Calculated properties

| Crystal | System | Theory | Remark | Result |
|---|---|---|---|---|
| amorphous InGaZnO4 | O atom (neighbours Ga at 1.88 Å (which has 4 O), Zn at 1.99 Å (4 O), Zn at 2.11 Å (4 O), In at 2.26 Å (5 O); 1.75 Å from the defect) at an O vacancy (charge +2; the missing O was bonded to 1 In and 2 Zn; nearest metals In at 2.2 Å, Zn at 2.4 Å, Zn at 2.5 Å, Ga at 2.7 Å and Ga at 2.8 Å), spectrum broadened by 1 eV, photon energies calibrated using the experimental ZnO peak | LAK with a full core hole on r²SCAN geometries | such values missed their lab check; a learned potential made the glass | oxygen K-edge photoabsorption onset (defined by σ reaching 0.25 Mb) 532.14 eV; centre of gravity of the oxygen K-edge X-ray absorption spectrum over 528–548 eV 538.50 eV; O K-edge XAS peak position (1st of 2 peaks) 534.0 eV; O K-edge XAS peak position (peak 2 of 2) 544.3 eV |
| amorphous mixed oxide of indium, gallium and zinc in the atomic proportions 1:1:2 | O atom (neighbours Zn at 1.90 Å (which has 4 O), In at 2.10 Å (6 O), In at 2.21 Å (6 O)), melt-quench model no. 1, without defects, 1 eV smearing, energy calibration from the experimental ZnO peak position | r²SCAN with half a core hole | such values missed their lab check; a learned potential made the glass | oxygen K-edge photoabsorption onset (defined by σ reaching 0.25 Mb) 530.92 eV; centre of gravity of the oxygen K-edge X-ray absorption spectrum over 528–548 eV 538.23 eV; O K-edge XAS peak position (1st of 3 peaks) 533.6 eV; O K-edge XAS peak position (peak 2 of 3) 537.7 eV; O K-edge photoabsorption peak location (no. 3 of 3) 545.4 eV |
| amorphous In-Ga oxide (In:Ga = 3:1) | O atom (neighbours Ga at 1.85 Å (which has 5 O), Ga at 1.92 Å (5 O), In at 2.19 Å (6 O)), defect-free, quenched sample 4, 1 eV broadening, energy scale calibrated to ZnO's measured peak | r²SCAN with half a core hole | such values missed their lab check; a learned potential made the glass | oxygen K-edge photoabsorption onset (defined by σ reaching 0.25 Mb) 532.37 eV; centre of gravity of the oxygen K-edge X-ray absorption spectrum over 528–548 eV 539.19 eV; O K-edge XAS peak position (1st of 3 peaks) 535.1 eV; O K-edge XAS peak position (peak 2 of 3) 538.5 eV; O K-edge photoabsorption peak location (no. 3 of 3) 545.8 eV |
| amorphous mixed oxide of indium, gallium and zinc in the atomic proportions 1:3:6 | O atom (neighbours Ga at 1.82 Å (which has 4 O), In at 2.03 Å (5 O), Zn at 2.16 Å (5 O)), melt-quench model no. 1, without defects, 1 eV smearing, energy calibration from the experimental ZnO peak position | r²SCAN with half a core hole | such values missed their lab check; a learned potential made the glass | oxygen K-edge photoabsorption onset (defined by σ reaching 0.25 Mb) 531.29 eV; centre of gravity of the oxygen K-edge X-ray absorption spectrum over 528–548 eV 538.68 eV; O K-edge XAS peak position (1st of 3 peaks) 536.3 eV; O K-edge XAS peak position (peak 2 of 3) 539.6 eV; O K-edge photoabsorption peak location (no. 3 of 3) 546.0 eV |
| amorphous mixed oxide of indium, gallium and zinc in the atomic proportions 3:1:2 | O atom (neighbours In at 2.08 Å (which has 5 O), In at 2.10 Å (5 O), In at 2.16 Å (5 O)), melt-quench model no. 1, without defects, 1 eV smearing, energy calibration from the experimental ZnO peak position | r²SCAN with a full core hole | such values missed their lab check; a learned potential made the glass | oxygen K-edge photoabsorption onset (defined by σ reaching 0.25 Mb) 530.92 eV; centre of gravity of the oxygen K-edge X-ray absorption spectrum over 528–548 eV 538.36 eV; O K-edge XAS peak position (1st of 2 peaks) 532.5 eV; O K-edge XAS peak position (peak 2 of 2) 540.8 eV |
| amorphous mixed oxide of indium, gallium and zinc in the atomic proportions 4:1:1 | O atom (neighbours Ga at 1.80 Å (which has 4 O), In at 2.13 Å (6 O), In at 2.14 Å (6 O)), melt-quench model no. 4, without defects, 1 eV smearing, energy calibration from the experimental ZnO peak position | r²SCAN with a full core hole | such values missed their lab check; a learned potential made the glass | oxygen K-edge photoabsorption onset (defined by σ reaching 0.25 Mb) 532.07 eV; centre of gravity of the oxygen K-edge X-ray absorption spectrum over 528–548 eV 538.22 eV; O K-edge XAS peak position (1st of 2 peaks) 533.9 eV; O K-edge XAS peak position (peak 2 of 2) 537.5 eV |
| amorphous mixed oxide of indium, gallium and zinc in the atomic proportions 5:1:6 | O atom (of a hydroxyl; neighbours Zn at 2.09 Å (which has 4 O), In at 2.32 Å (6 O), In at 2.39 Å (5 O); H at 0.968 Å; 0.97 Å from the defect) at interstitial H (charge +1; as a hydroxyl; nearest metals Zn at 2.6 Å, In at 2.7 Å, In at 2.7 Å, In at 2.9 Å and Zn at 2.9 Å), spectrum broadened by 1 eV, photon energies calibrated using the experimental ZnO peak | r²SCAN with a full core hole | such values missed their lab check; a learned potential made the glass | oxygen K-edge photoabsorption onset (defined by σ reaching 0.25 Mb) 532.71 eV; centre of gravity of the oxygen K-edge X-ray absorption spectrum over 528–548 eV 538.97 eV; O K-edge XAS peak position (1st of 3 peaks) 534.5 eV; O K-edge XAS peak position (peak 2 of 3) 538.4 eV; O K-edge photoabsorption peak location (no. 3 of 3) 540.8 eV |
| amorphous mixed oxide of indium, gallium and zinc in the atomic proportions 2:1:2 | O atom (neighbours Ga at 1.84 Å (which has 4 O), Ga at 1.88 Å (5 O), In at 2.38 Å (5 O)), melt-quench model no. 4, without defects, 1 eV smearing, energy calibration from the experimental ZnO peak position | r²SCAN with half a core hole | such values missed their lab check; a learned potential made the glass | oxygen K-edge photoabsorption onset (defined by σ reaching 0.25 Mb) 532.32 eV; centre of gravity of the oxygen K-edge X-ray absorption spectrum over 528–548 eV 538.70 eV; O K-edge XAS peak position (1st of 2 peaks) 534.6 eV; O K-edge XAS peak position (peak 2 of 2) 538.0 eV |
| amorphous mixed oxide of indium, gallium and zinc in the atomic proportions 1:2:1 | O atom (of a hydroxyl; neighbours Ga at 1.87 Å (which has 4 O), In at 2.13 Å (5 O); H at 1.001 Å; 1.0 Å from the defect) at interstitial H (charge +1; as a hydroxyl; nearest metals In at 2.5 Å, Ga at 2.5 Å, In at 2.6 Å, Ga at 3.0 Å and Ga at 3.0 Å), spectrum broadened by 1 eV, photon energies calibrated using the experimental ZnO peak | r²SCAN with half a core hole | such values missed their lab check; a learned potential made the glass; includes a lasting rearrangement of the glass | oxygen K-edge photoabsorption onset (defined by σ reaching 0.25 Mb) 533.68 eV; centre of gravity of the oxygen K-edge X-ray absorption spectrum over 528–548 eV 540.32 eV; O K-edge XAS peak position (1st of 3 peaks) 539.8 eV; O K-edge XAS peak position (peak 2 of 3) 541.3 eV; O K-edge photoabsorption peak location (no. 3 of 3) 546.0 eV |
| amorphous indium-zinc oxide (1:1 In:Zn) | O atom (neighbours Zn at 2.03 Å (which has 4 O), In at 2.09 Å (5 O), In at 2.19 Å (6 O), In at 2.27 Å (6 O)), melt-quench model no. 1, without defects, 1 eV smearing, energy calibration from the experimental ZnO peak position | r²SCAN with half a core hole | such values missed their lab check; a learned potential made the glass | oxygen K-edge photoabsorption onset (defined by σ reaching 0.25 Mb) 531.53 eV; centre of gravity of the oxygen K-edge X-ray absorption spectrum over 528–548 eV 538.39 eV; O K-edge XAS peak position (1st of 3 peaks) 533.8 eV; O K-edge XAS peak position (peak 2 of 3) 535.8 eV; O K-edge photoabsorption peak location (no. 3 of 3) 538.7 eV |
| amorphous mixed oxide of indium, gallium and zinc in the atomic proportions 1:3:2 | O atom (neighbours Ga at 1.91 Å (which has 4 O), Ga at 1.95 Å (4 O), Zn at 2.01 Å (4 O), In at 2.29 Å (5 O); 2.62 Å from the defect) at an O vacancy (charge 0; the missing O was bonded to 2 In, 1 Ga and 1 Zn; nearest metals In at 1.4 Å, Ga at 1.6 Å, In at 2.5 Å, Zn at 2.6 Å and Ga at 3.7 Å), spectrum broadened by 1 eV, photon energies calibrated using the experimental ZnO peak | LAK with a full core hole on r²SCAN geometries | such values missed their lab check; a learned potential made the glass | oxygen K-edge photoabsorption onset (defined by σ reaching 0.25 Mb) 532.45 eV; centre of gravity of the oxygen K-edge X-ray absorption spectrum over 528–548 eV 538.62 eV; O K-edge XAS peak position (1st of 3 peaks) 534.8 eV; O K-edge XAS peak position (peak 2 of 3) 537.3 eV; O K-edge photoabsorption peak location (no. 3 of 3) 544.2 eV |
| amorphous indium-gallium oxide (1:1 In:Ga) | O atom (neighbours Ga at 1.84 Å (which has 4 O), Ga at 1.88 Å (5 O), In at 2.24 Å (5 O); 3.86 Å from the defect) at an O vacancy (charge +2; the missing O was bonded to 2 In and 1 Ga; nearest metals In at 2.1 Å, In at 2.7 Å, Ga at 3.0 Å, Ga at 3.1 Å and Ga at 3.2 Å), spectrum broadened by 1 eV, photon energies calibrated using the experimental ZnO peak | r²SCAN with a full core hole | such values missed their lab check; a learned potential made the glass; includes a lasting rearrangement of the glass | oxygen K-edge photoabsorption onset (defined by σ reaching 0.25 Mb) 532.24 eV; centre of gravity of the oxygen K-edge X-ray absorption spectrum over 528–548 eV 538.77 eV; O K-edge XAS peak position (1st of 3 peaks) 534.8 eV; O K-edge XAS peak position (peak 2 of 3) 538.2 eV; O K-edge photoabsorption peak location (no. 3 of 3) 544.2 eV |
| amorphous Ga2O3 | O atom (neighbours Ga at 1.84 Å (which has 4 O), Ga at 1.89 Å (6 O), Ga at 1.90 Å (5 O)), defect-free, quenched sample 4, 1 eV broadening, energy scale calibrated to ZnO's measured peak | r²SCAN with a full core hole | such values missed their lab check; a learned potential made the glass | oxygen K-edge photoabsorption onset (defined by σ reaching 0.25 Mb) 532.97 eV; centre of gravity of the oxygen K-edge X-ray absorption spectrum over 528–548 eV 539.23 eV; O K-edge XAS peak position (1st of 4 peaks) 535.5 eV; O K-edge XAS peak position (peak 2 of 4) 537.8 eV; O K-edge photoabsorption peak location (no. 3 of 4) 539.7 eV; energy of the 4th of 4 peaks in the oxygen K-edge X-ray absorption spectrum 543.3 eV |
| amorphous mixed oxide of indium, gallium and zinc in the atomic proportions 1:1:4 | O atom (neighbours Zn at 1.96 Å (which has 4 O), In at 2.06 Å (5 O), Zn at 2.07 Å (5 O), Zn at 2.24 Å (5 O)), melt-quench model no. 3, without defects, 1 eV smearing, energy calibration from the experimental ZnO peak position | r²SCAN with half a core hole | such values missed their lab check; a learned potential made the glass | oxygen K-edge photoabsorption onset (defined by σ reaching 0.25 Mb) 531.22 eV; centre of gravity of the oxygen K-edge X-ray absorption spectrum over 528–548 eV 538.43 eV; O K-edge XAS peak position (1st of 3 peaks) 533.8 eV; O K-edge XAS peak position (peak 2 of 3) 535.5 eV; O K-edge photoabsorption peak location (no. 3 of 3) 539.8 eV |
| amorphous mixed oxide of indium, gallium and zinc in the atomic proportions 4:2:3 | O atom (neighbours Ga at 1.90 Å (which has 5 O), Ga at 1.93 Å (5 O), Zn at 1.95 Å (4 O), In at 2.28 Å (6 O)), melt-quench model no. 1, without defects, 1 eV smearing, energy calibration from the experimental ZnO peak position | r²SCAN with half a core hole | such values missed their lab check; a learned potential made the glass | oxygen K-edge photoabsorption onset (defined by σ reaching 0.25 Mb) 532.88 eV; centre of gravity of the oxygen K-edge X-ray absorption spectrum over 528–548 eV 539.19 eV; O K-edge XAS peak position (1st of 2 peaks) 534.9 eV; O K-edge XAS peak position (peak 2 of 2) 539.1 eV |
| amorphous In-Ga-Zn oxide (In:Ga:Zn = 3:1:1) | mean spectrum of 8 random O atoms, defect-free, quenched sample 1, 1 eV broadening, energy scale calibrated to ZnO's measured peak | r²SCAN with a full core hole | such values missed their lab check; a learned potential made the glass | oxygen K-edge photoabsorption onset (defined by σ reaching 0.25 Mb) 531.76 eV; centre of gravity of the oxygen K-edge X-ray absorption spectrum over 528–548 eV 538.36 eV; O K-edge XAS peak position (1st of 2 peaks) 534.2 eV; O K-edge XAS peak position (peak 2 of 2) 546.2 eV |
| amorphous In-Zn oxide (In:Zn = 1:3) | O atom (neighbours Zn at 1.95 Å (which has 4 O), Zn at 2.07 Å (4 O), Zn at 2.08 Å (4 O), In at 2.11 Å (5 O); 2.44 Å from the defect) at an O vacancy (charge 0; the missing O was bonded to 3 In and 1 Zn; nearest metals In at 2.0 Å, In at 2.0 Å, In at 2.7 Å, Zn at 2.7 Å and Zn at 2.9 Å), 1 eV broadening, energy scale calibrated to ZnO's measured peak | r²SCAN with a full core hole | such values missed their lab check; a learned potential made the glass; it may ionize in a larger cell | oxygen K-edge photoabsorption onset (defined by σ reaching 0.25 Mb) 532.00 eV; centre of gravity of the oxygen K-edge X-ray absorption spectrum over 528–548 eV 538.23 eV; O K-edge XAS peak position (1st of 2 peaks) 534.2 eV; O K-edge XAS peak position (peak 2 of 2) 546.3 eV |
| amorphous mixed oxide of indium, gallium and zinc in the atomic proportions 10:1:1 | O atom (neighbours Ga at 1.89 Å (which has 4 O), Zn at 2.17 Å (4 O), In at 2.18 Å (5 O), In at 2.32 Å (5 O); 2.42 Å from the defect) at an O vacancy (charge +2; the missing O was bonded to 2 In, 1 Ga and 1 Zn; nearest metals Zn at 1.9 Å, In at 2.3 Å, In at 2.5 Å, Ga at 2.5 Å and Ga at 3.6 Å), spectrum broadened by 1 eV, photon energies calibrated using the experimental ZnO peak | LAK with a full core hole on r²SCAN geometries | such values missed their lab check; a learned potential made the glass | oxygen K-edge photoabsorption onset (defined by σ reaching 0.25 Mb) 531.48 eV; centre of gravity of the oxygen K-edge X-ray absorption spectrum over 528–548 eV 538.23 eV; O K-edge XAS peak position (1st of 3 peaks) 534.0 eV; O K-edge XAS peak position (peak 2 of 3) 537.3 eV; O K-edge photoabsorption peak location (no. 3 of 3) 540.1 eV |